First-principles data

A free-standing 2D crystal of tantalum tungsten molybdenum oxide (Ta2WMoO11) (R3m) (1 layer) was studied in optB88-vdW, where its mean electron effective mass equals 0.62 electron masses.

Within HSE06, a film with its surfaces parallel to the (001) planes of CrAl12 intermetallic (about 8 Å thick, with Ga for the outermost Al) is found to have a theoretical band gap of 0.00 eV.